L12 Pt$_{3}$Ti(111) surface | r2SCAN | surface energy per unit area: 1.84 J m-2
As$_{3}$Fe$_{4}$La$_{8}$N$_{12}$SiTi$_{4}$(001) surface (P4mm) | r2SCAN | surface energy per unit area: 1.30 J m-2